Computed values

With SG4, we obtain for hexagonal RbHgNO3Cl2 in #194 (on the lattice of CsHgNO3Cl2) (remark: doubtful: it relaxed to a cell whose proportions differ from the given one's by over 8%) a CBM effective mass of 1.03 m₀. Calculations on Sc2V3Cu in R-3m with PET-OMat-S (machine-learned potential) yield an average volume per atom of 16.3 Å3/atom.